At the HSE06-D3(BJ)//r²SCAN+rVV10 level, the reaction Al(OH)* + 2 F* → AlF2(OH)(g) at the added Al atom (originally bonded to 5 F) on α-AlF3(01-12) with one added AlF3 unit (1.92 nm² cell) (remark: not checked against measurements) shows a desorption energy of the etch product of 3.58 eV.